First-principles data

r²SCAN predicts that HfZr3O8 in P1, No. 1 has a Zr–neighbour distance averaged over the 7 closest atoms of 2.161 angstrom.
r²SCAN gives Zr3TiSi4 in Cm, No. 8 a Zr–neighbour distance averaged over the 7 closest atoms of 2.762 angstrom and a Ti–neighbour distance averaged over the 7 closest atoms of 2.743 angstrom.
r²SCAN gives ZrTi3Si4 in Cm a Zr–neighbour distance averaged over the 7 closest atoms of 2.691 angstrom and a Ti–neighbour distance averaged over the 7 closest atoms of 2.667 angstrom.